Computed values

gaseous IrH(CO)4⁻, doublet, anion of: tetracarbonylhydridoiridium
functional: ωB97X-D3(BJ)
largest C–Ir–H bond angle: 178 deg